First-principles data

Compound; Space group; System; Functional; Remark; Result; experiment
C11b Ti2Pd; -; Ir at the Ti position (Ir_{Ti}), 1 in 18; r2SCAN+SOC; doubtful: it includes the strain energy of another functional's geometry; substitutional energy -0.28 eV; -
Ti3Ir; Immm; -; HSE; -; theoretical band-gap energy 0.00 eV; Ti3Ir (A15, Pm-3n): band gap = 0 eV (a metal, no gap)
Pb8 S3 Se4 Te1; P4/mmm, no. 123; -; PBE0; -; "theoretical maximum gap around the Fermi energy 1.201 eV; theoretical energy separation between the highest filled and lowest empty states 1.201 eV"; -
Ag3 Au1 Y2(110) surface; P4mm, no. 99; 5.2 Å film; r²SCAN; -; work function Φ 3.37 eV; -
Sb5 Sc1 Se3 Te6; P1, no. 1; neutral Te antisite on the Sb site (Te_{Sb}) (site 2 of 5), 30-atom cell, from the pure elements; LDA; doubtful: it includes the strain energy of another functional's geometry; defect formation energy 0.92 eV; -
Au4 Mg2 Sc1 Sr1; R-3m, no. 166; neutral Mg vacancy (V_{Mg}), 32-atom cell, from the pure elements; GGA-PBEsol; -; defect formation energy 1.79 eV; -
Al1 Mo4 Nb2 Ti1(10-10) surface; R-3m, no. 166; 6.5 Å film; r²SCAN; -; theoretical band-gap energy 0.00 eV; -
Mn1 Rh1 Sn1 Ti1; F-43m, no. 216; Fe at the Mn position (Fe_{Mn}), 1 in 8; PBEsol+DMFT; doubtful: the result may owe much to the strain of another method's geometry; "largest screened d-shell local moment in the paramagnetic phase 2.850 Bohr magnetons; largest instantaneous d-shell moment m_inst 3.168 Bohr magnetons"; -
As2 Ni4 Sb2 Zr3; Fmm2, no. 42; neutral As vacancy (V_{As}), 33-atom cell; r²SCAN; -; "average outward displacement of the defect's nearest neighbors 0.103 Å; largest host-atom relaxation distance 0.130 Å"; -
TaMo2CrN2; P4mm; neutral N vacancy (next to 4 Cr, 1 Mo and 1 Ta), 24-atom cell; HSE; doubtful; "total spin magnetic moment of the cell 8.787 Bohr magnetons; maximum site-projected spin moment 2.970 Bohr magnetons"; -
Li2 Nb1 O3(010) surface; C2/m, no. 12; 13.2 Å film; HSE12+SOC; -; theoretical smallest valence-to-conduction band gap at the same k-point 2.538 eV; -
As3 Ga2 In5 P4; Cm, no. 8; O at the P position (O_{P}) (site 3 of 4), 1 in 12; r²SCAN; -; substitutional energy -0.74 eV; -
AgCdHgAlTe4; I-4; -; PET-MAD-S 1.6+D3(BJ) (machine-learned potential); -; "transverse wave speed cT in a polycrystalline solid 1.482 km s⁻¹; Debye temperature derived from elastic moduli 155.9 K"; -
Au1 Ga1 Pd2 Sc4(10-10) surface; R-3m, no. 166; 5.4 Å film; r2SCAN+SOC; -; DOS near EF (about ±0.2 eV) 0.736 states/eV per atom; -
B2 CoAl; Pm-3m, no. 221; Hf at the Al position (Hf_{Al}), 1 in 16; SOGGA11; -; DOS near EF (about ±0.4 eV) 0.607 states/eV per atom; -
Ge1 Ru1 Ti1; Pnma, no. 62; neutral Ru antisite on the Ti site (Ru_{Ti}), 24-atom cell, from the pure elements; PET-MAD-S 1.6 (machine-learned potential); -; defect formation energy 1.57 eV; -
La4 Pt1; I4/m, no. 87; neutral native La interstitial (La_{i}), 25-atom cell; LDA; -; DOS near EF (about ±0.4 eV) 1.303 states/eV per atom; -
Br6 Ca2 Pb1(10-10) surface; P-31m, no. 162; 12.6 Å film; HSE; -; ionization potential (IP) 7.12 eV; -
rhombohedral Sb; -; substitutional Y impurity (Y_{Sb}), 6.25% Y; r²SCAN; -; "lattice parameter along the a axis 4.349 Å; average distance from the dopant site to its 6 nearest neighbors 3.153 Å; change in cell volume per atom -1.476 %"; -
Ge(001) surface; P42/mnm, no. 136; 10.0 Å film, hydrogen-capped; GGA-PBEsol; -; CBM depth below vacuum 3.65 eV; -
Se6 Ta1 Ti1 Zr1; -; Co at the Ti position (Co_{Ti}) in a sheet, 1 in 4; HSE; -; "theoretical maximum gap around the Fermi energy 0.357 eV; theoretical energy separation between the highest filled and lowest empty states 0.000 eV"; -
Fe1 La2 Li1 O6; R-3, no. 148; P at the Li position (P_{Li}), 1 in 4; mBEEF; not the ground state; "total spin magnetic moment of the cell 14 Bohr magnetons; maximum site-projected spin moment 3.244 Bohr magnetons"; -
Ir1 Sb2 Sc6(10-10) surface; P-62m, no. 189; 13.2 Å film; HSE12; doubtful: it includes the strain energy of another functional's geometry; surface energy σ 0.94 J/m²; -
ZrIr4Sn6; I-42m; -; PET-OMAD-S (machine-learned potential); -; formation energy per atom -0.30 eV atom⁻¹; -